- surface reaction (CH3)2NNH2(ads) → N(CH3)2(ads) + NH2(ads) on CO-covered Ir(111) (7.8 CO per nm²), in-plane cell area 1.03 nm²: harmonic transition-state theory on rev-vdW-DF2 (remark: this method missed its lab check on clean surfaces' barriers; the layer rearranges into a higher form than its reference, and a lower one may exist; any barrier to entering the layer is left out; may be too fast, as any rise to the separated fragments isn't counted) log10(sr) at 300 °C, with sr the reactive sticking coefficient without blocking by the layer -0.9
- amorphous gallium zinc oxide with an atomic Ga:Zn ratio of 2:1, Zn atom (with a share of the trapped electrons; neighbours O at 1.99, 2.02 and 2.26 Å; nearest metal Ga at 2.41 Å; 2.09 Å from the defect) at an O vacancy (charge 0; the missing O was bonded to 2 Ga and 2 Zn; nearest metals Zn at 2.1 Å, Ga at 2.2 Å, Ga at 2.2 Å, Zn at 2.3 Å and Ga at 3.5 Å): r2SCAN meta-GGA (remark: such values missed their lab check; a learned potential made the glass) nuclear quadrupole coupling constant C_Q of ⁶⁷Zn 22.5 MHz, quadrupole asymmetry parameter η 0.30
- fluorinated monoclinic HfO2(-111), with 18.3 F per nm², top Hf atom (originally bonded to 6 F; already out on the surface, 6.3 Å from its lattice site) carrying 2 CO, in a rebuilt form of the surface, 1.31 nm² cell: r2SCAN+rVV10 (remark: the surface has many rebuilt forms, and lower ones may exist; the surface is metastable, as it has a lower form) Bader charge of the Hf atom 2.83 e, Σq_Bader over the ligands 0.14 e, Δz of the Hf atom (positive outward) -0.12 Å, smallest bond length linking the hafnium atom to the surface 2.05 Å, number of remaining Hf–surface bonds 3
- As1 Ga1, substitutional Mg on the Ga site neighboring substitutional Sn on the Ga site (MgGa–SnGa), charge 0, atom: Mg with 4 As at 2.53 to 2.55 Å, part of the defect: PBEsol ΔSCF on r2SCAN geometries (remark: such values missed their lab check, which had only other elements; one k-point can split like atoms by about 0.3 eV; the frozen core may make Mg's shifts 10 to 20% too large) Mg 2p binding energy minus that of magnesium substituting for gallium in charge state -1 0.26 eV
- reaction CoCp2(g) + 2/3 Si3H8(g) → CoSi2(s) + 5 C2H2(g) + 8/3 H2(g): RPBE//rev-vdW-DF2 (remark: this method missed its lab check, putting depositions too far uphill) reaction energy (electronic) 7.74 eV, Gibbs reaction energy at 200 °C, all gases at 1 bar each 3.16 eV, Gibbs reaction energy at 300 °C, all gases at 1 bar each 2.32 eV, Gibbs reaction energy at 400 °C, all gases at 1 bar each 1.47 eV
- C2H5 adsorbed on Ru(0001) precovered with 1.3 dmpd per nm², 1.59 nm² cell, dmpd: 2,4-dimethylpentadienyl: optB88-vdW//rev-vdW-DF2 (remark: the same calculation in rev-vdW-DF2 missed its lab check on clean surfaces; the clean surface's cell may differ in width) change in E_ads with respect to the pristine surface (positive = less strongly bound) 0.15 eV
- Al1 As1 (F-43m), primary Al recoil, E_recoil = 9.95 eV, single run, T = 0 K, N = 144 atoms, CN = 4 (As), PKA direction [0.34 0.92 -1], 49° off the PKA→As bond vector, impact parameter b = 1.0 Å to Al 3.9 Å ahead: r2SCAN meta-GGA (remark: not checked against measurements) trajectory maximum of E_pot − E_pot(perfect crystal) 8.59 eV
- gaseous GaCp, name: (cyclopentadienyl)gallium: G0W0@ωB97X-D3(BJ)//ωB97X-D3(BJ) (remark: not checked against measurements) negative of the energy of occupied level 8 relative to vacuum, counted from the highest, degenerate levels grouped 22.4 eV, negative of the energy of occupied level 9 relative to vacuum, counted from the highest, degenerate levels grouped 25.3 eV, negative of the energy of occupied level 10 relative to vacuum, counted from the highest, degenerate levels grouped 27.0 eV
- low-cristobalite SiO2(101) with 4.9 single silanol groups per square nanometre, reaction O-Mn(EtCp)* + N2H4 → O-Mn(NHNH2)* + EtCpH (co-reactant's ligand exchange; following O-H* + Mn(EtCp)2 → O-Mn(EtCp)* + EtCpH; the grafted Mn is bonded to one O and one OH of the surface), A = 1.63 nm² per surface cell: r2SCAN+rVV10 (remark: this method missed its lab check on barriers) barrier height referenced to the adsorbed state 1.01 eV, ΔE‡ measured from the infinitely separated reactants 0.02 eV, ΔE‡_rev (adsorbed products) 0.22 eV, overall reaction barrier, maximum energy rise from any state to a subsequent state, including product desorption 1.77 eV
- overlayer of Al2O3 on (001)-oriented In0.5Ga0.5As terminated by cations, Ga atom (bonded to 1 O at 1.83 Å and 2 As at 2.45 to 2.47 Å; 3.2 Å from the defect's centre; 0.6 Å into the In0.5Ga0.5As from the interface) at an O vacancy (charge +2; 0.8 Å into the amorphous Al2O3 from the interface) in a stack: PBEsol ΔSCF on HSE06 geometries (remark: atoms' shifts narrowly missed their lab check; one small model of the interface; the alloy is an ordered stand-in; atoms move off their sites) Ga 2p core-level shift relative to the same atom in the defect-free structure 0.36 eV, ΔEB^initial(Ga 2p) vs. the same atom without the defect 0.75 eV, final-state component of the Ga 2p CLS vs. the same atom in the defect-free cell -0.39 eV
- cubic diamond (C), substitutional Ca (CaC), 1 × 10²⁰ neutral defects per cubic centimeter: PBEsol (partly with r2SCAN force constants) + T-matrix and Boltzmann transport (remark: the same calculation in r2SCAN missed its lab check; rough, as its electronic state depends on the k-points; the force constants are rough; sensitive to a small gap between the defect's levels) lattice thermal conductivity reduction at room temperature 80 %, 1/κ_defective − 1/κ_pristine at room temperature 1.7 m K/kW
- tetragonal rutile SnO2, substitutional Zn on the Sn site (ZnSn), net magnetization 1 μB (q = -1), 0 μB (q = -2): HISS (remark: such values missed their lab check) classical (Franck-Condon) emission energy for radiative electron capture at charge -1 0.68 eV, vertical defect-to-conduction-band transition energy, initial charge -2 3.49 eV, vertical luminescence energy for valence-band hole capture, initial defect charge -2 0.56 eV, vertical optical ionization energy, hole to the valence band, initial charge state -1 3.37 eV
- clean monoclinic HfO2(-111) slab, Cl atom (bonded to 2 Hf of the surface) of reacted SiH3Cl (split into SiH3 (on O) and Cl (on Hf)), 0.76 nm⁻² coverage: r2SCAN+rVV10 (remark: other products may be lower) shortest Cl–Hf_surf bond distance 2.54 Å, maximum bond length r_max(Cl–Hf_surf) 3.03 Å, perpendicular height above the outermost heavy atom of the adsorbate-free substrate 0.9 Å
- amorphous gallium zinc oxide with an atomic Ga:Zn ratio of 1:1, O atom (bonded to 1 Ga and 3 Zn; 2.82 Å from the defect) at an O vacancy holding one H (charge +1; as H on metal; the missing O was bonded to 2 Ga and 1 Zn; nearest metals Ga at 1.5 Å, Ga at 2.1 Å, Zn at 2.3 Å, Ga at 3.3 Å and Ga at 3.4 Å): LAK on r2SCAN geometries (remark: such values missed their lab check; a learned potential made the glass) ¹⁷O quadrupole coupling constant (C_Q) -3.38 MHz
- clean Nb(110) single-crystal surface, ordered monolayer of the phosphonic acid C6H7O3P (R-PO(OH)2 → RPO3H* + ½ H2, R = phenyl), molecules packed at 5.21 per nm², 2 to a cell: rev-vdW-DF2 (remark: this kind of calculation missed its lab check; a packing that reacted further is lower, so the layer may not last) height of the monolayer's topmost atom above that of the uncoated surface, excluding hydrogen atoms 7.2 Å
- HfS2/CuInP2Se6 heterostructure (monolayer on polar monolayer), √3×√3 supercell stacked on 1×1 with a 30° rotation, lattice mismatch taken up by the polar layer, whose dipole points towards the HfS2 on its side with Cu: optB86b-vdW (remark: not checked against measurements; rough, as the gap is nearly or fully closed) valence-band maximum (VBM) vs. vacuum above the slab -5.414 eV, conduction band minimum relative to the top vacuum level -5.308 eV
- excess Mo atom in non-crystalline MgSiO3, cell average, taking the minimum-energy configuration from each cell: DD-PBE0 on r2SCAN geometries (remark: not checked against measurements; a learned potential made the glass) E(4+/3+) - E_VBM 2.27 eV, E(3+/2+) - E_VBM 4.40 eV, E(2+/1+) - E_VBM 4.51 eV, E(1+/0) - E_VBM 5.60 eV
- the reaction HCOOH* → HCO* + OH* on Rh(211) precovered with 1.7 (MeCp) per nm², 1.78 nm² cell: RPBE//rev-vdW-DF2 (remark: not checked against measurements; the layer rearranges into a lower form than its reference; the layer has a lower arrangement that the search missed) energy of reaction with all species adsorbed separately -0.59 eV
- the aqueous cleavage of the Si-Si bond of SiH3-SiH3 (a cluster model of silicon) by HF, 2 further explicit waters, etchant at 1 mol/L, associative path: DLPNO-CCSD(T)/CBS//B3LYP-D4 plus ωB97M-V/SMD solvation (remark: this method missed its lab check; the change with temperature is unreliable) decadic logarithm of the Eyring–Polanyi rate per bond in s⁻¹ at 80 °C with etchant at 1 mol dm⁻³ -7.9
- Gd-doped, O-deficient tetragonal HfO2 (P42/nmc) with Gd on 6.25% of cation sites and compensating vacancies on 1.56% of O sites, εxx = εyy = 0% referred to the polar phase's (001) plane, this phase's own lowest-energy orientation, one SQS realization, Hf30Gd2O63: HSE06 on r2SCAN+rVV10 geometries (remark: the same calculation in r2SCAN+rVV10 missed its lab check; the tetragonal cell is distorted, and is tetragonal only on average) ΔE vs. polar Pca21 film 35.8 meV per formula unit
- Pt1 Si1 (Pnma), cleavage along the (100) plane, isostructural with MnP, b axis shortest and c longest, split between layers 0.81 Å apart to give two silicon-terminated surfaces: PBEsol on rescaled r2SCAN geometries (remark: not checked against measurements; in r2SCAN the structure is unstable, or nearly so, even before it's strained; another cut of this plane is weaker) critical stress σc for rigid cleavage, estimated at the r²SCAN peak-stress opening 28.2 GPa
- reaction Ni(tmeda)Cl2(g) → Ni(s) + tmeda(g) + Cl2(g), tmeda: tetramethylethylenediamine: RPBE//rev-vdW-DF2 (remark: this method missed its lab check, putting depositions too far uphill) reaction energy (electronic) 2.13 eV, Gibbs reaction energy at 200 °C, all gases at 1 bar each 1.18 eV, Gibbs reaction energy at 300 °C, all gases at 1 bar each 1.01 eV, Gibbs reaction energy at 400 °C, all gases at 1 bar each 0.85 eV
- amorphous Ga2O3, Ga atom (bonded to 4 O; 2.99 Å from the defect) at an O vacancy with one H 2.3 Å away (charge -1; as H on metal; the missing O was bonded to 3 Ga; the metals nearest to the vacant site are Ga at 1.0 Å, Ga at 1.7 Å, Ga at 3.0 Å, Ga at 3.5 Å and Ga at 3.6 Å): LAK on r2SCAN geometries (remark: such values missed their lab check; a learned potential made the glass; metals trap two of the electrons; includes a lasting rearrangement of the glass) ⁷¹Ga quadrupole coupling C_Q (eQV_zz/h) 11.6 MHz
- Si, substitutional B neighboring substitutional N (BSi–NSi), net magnetization 0 μB (q = 0), 1 μB (q = -1): r2SCAN meta-GGA offset ΔQ of the potential energy curve minima for charge states 0 and -1 0.66 amu^½ Å, maximum ionic displacement between the 0 and -1 charge states 0.07 Å